First-principles data

Co impurity in the Σ5 (001) twist GB of fcc Ir, replacing the least crowded iridium atom, one solute atom for every 0.74 nm² by DFT-r2SCAN (remark: this method missed its lab check) => segregation energy from a substitutional site in bulk Ir (negative if bound) 0.07 eV